DFT results

[hybrid DFT (HSE06)] alpha-germanium(II) telluride (space group #160), Ag-on-Ge substitution (AgGe), substituted fraction x = 1/16 (remark: doubtful: it includes the strain energy of another functional's geometry): substitution energy = 0.10 eV
[DFT-PBEsol] Co2Ge (dicobalt germanide), (100)-oriented film, approximately 7 Å thick, with Ir on the outermost Co sites: density of states within about 0.2 eV of the Fermi level = 1.263 states/eV per atom, spin polarisation near the Fermi level = -53.42 %, largest spin moment on one atom = 1.420 μB
[vdW-DF-cx] GeSb2S4 (space group #160), neutral H interstitial defect (H_i), 28 atoms per supercell, pure elements as reference (remark: doubtful: it includes the strain energy of another functional's geometry): formation energy = 0.50 eV
[r²SCAN+D3(BJ)] Ta2Zr(10-10) surface (space group #194), d_slab = 4.8 Å: work function = 3.82 eV
[r²SCAN+SOC] Ru5Zr4Y(110) surface (space group #123), d_slab = 9.2 Å (remark: doubtful: it includes the strain energy of another functional's geometry): surface energy = 2.21 J/m2
[DFT-PBEsol] WRuO5(100) surface (space group #51), d_slab = 9.6 Å: surface energy = 0.96 J/m2
[hybrid DFT (HSE06)] ordered Si0.5Sn0.5 (space group #25), neutral O interstitial defect (O_i), 24-atom supercell, Si-rich conditions (remark: doubtful: it includes the strain energy of another functional's geometry): formation energy = -3.52 eV
[hybrid DFT (HSE06)] Y5Te (space group #123) (remark: doubtful: it includes the strain energy of another functional's geometry): formation energy = -0.42 eV/atom
[HSEsol] AuMoTi2(110) surface (space group #123), d_slab = 11.3 Å (remark: doubtful: it includes the strain energy of another functional's geometry): surface energy = 2.25 J/m2
[DFT-PBEsol] CoBa2N2(010) surface (space group #12), d_slab = 11.2 Å: magnetic moment = 0.27 μB/atom
[PET-OMat-S (machine-learned potential)] InHf2N (space group #160), neutral Hf antisite on the In site (HfIn), 28 atoms per supercell, pure elements as reference: formation energy = 0.51 eV
[DFT (r2SCAN)] CuAg2InP2O8 (space group C2/m): electron effective mass = 0.61 m_e
[DFT-PBEsol] GaCu2Ti3(110) surface (space group #123), d_slab = 3.9 Å: surface energy = 1.86 J/m2
[DFT (r2SCAN)] Cr2W, (001)-oriented film, approximately 13 Å thick, with V on the outermost Cr sites (remark: doubtful): work function = 3.54 eV
[hybrid DFT (HSE06)] Al4GaInSb2As4 (space group #8): calculated band gap = 1.17 eV
[TM] InTa4Se4S4(001) surface (space group #216), d_slab = 5.2 Å: work function = 4.46 eV
[DFT-PBEsol] Y3PS2(11-20) surface (space group #164), d_slab = 3.9 Å: density of states within about 0.2 eV of the Fermi level = 0.718 states/eV per atom
[DFT-PBEsol] Ge4Si9C (space group #8): volume = 18.9 Å³/atom
[BEEF-vdW] Ir2LaB2N (space group #139), Pb-on-Ir substitution (PbIr), substituted fraction x = 1/10: density of states within about 0.4 eV of the Fermi level = 0.336 states/eV per atom
[optB88-vdW] Nb2PdS2Se4 (space group #12), 2D slab, 2 layers thick: calculated band gap = 0.00 eV
[hybrid DFT (HSE06)] ordered Hf3.5Ti0.5ZnGeC2 (space group #8), near configuration (remark: doubtful: it includes the strain energy of another functional's geometry): interaction energy of the pair (negative for attraction) = -0.051 eV
[r²SCAN+SOC] Zr8CN7 (space group #123): density of states within about 0.4 eV of the Fermi level = 0.295 states/eV per atom
[hybrid DFT (HSE06)] Cu2AuLa(11-20) surface (space group #160), d_slab = 4.3 Å: calculated band gap = 0.00 eV
[hybrid DFT (HSE06)] Cd3Pb3S5Se (space group #1), neutral S monovacancy (VS) (site 1 of 5), 24 atoms per supercell, pure elements as reference: formation energy = 2.44 eV
[hybrid DFT (HSE06)] Ga2PtRhCa(100) surface (space group #129), d_slab = 6.4 Å: work function = 4.05 eV
[DFT (r2SCAN)] HgCd2Mg3S6 (space group #8), neutral S monovacancy (VS) (site 3 of 6), 36 atoms/cell: calculated widest gap near the Fermi level = 1.874 eV, calculated gap between filled and empty levels = 1.874 eV
[mBEEF] A15 Mo3Sn (space group Pm-3n), W substituting for Sn, 1 in 8 (remark: doubtful: it includes the strain energy of another functional's geometry): substitution energy = 0.68 eV
[DFT-PBEsol] SnCdAg2Se4 (space group #6), Cl-on-Se substitution (ClSe) (site 1 of 4), 12.5% Cl substitution: calculated gap between filled and empty levels = 0.000 eV
[r²SCAN+D4] AgCs5Br4 (space group #139): calculated widest gap near the Fermi level = 1.857 eV, calculated gap between filled and empty levels = 1.857 eV
[r²SCAN+D3(BJ)] HfAg2Cl6 (space group #162), 2D slab, 4 layers thick: cleavage energy = 0.20 J/m2
[DFT (r2SCAN)] face-centered cubic palladium, substitutional Ta (TaPd), 1.85% Ta substitution: density of states within about 0.4 eV of the Fermi level = 1.585 states/eV per atom
[DFT (LDA)] HfSiC2 (space group Pmc21), (010) surface, 6.2 Å film: electron affinity = 3.89 eV